* Mn$_2$Fe$_3$Pt$_4$Ni$_3$ [Amm2], +1.5% uniaxial strain along [001]: GGA-PBE density of states within about 0.4 eV of the Fermi level 1.018 states/eV per atom, spin polarisation near the Fermi level -31.91 %, largest spin moment on one atom 3.371 μB, energy relative to the unstrained cell 1.787 meV/atom, uniaxial stress, positive in tension 2.811 GPa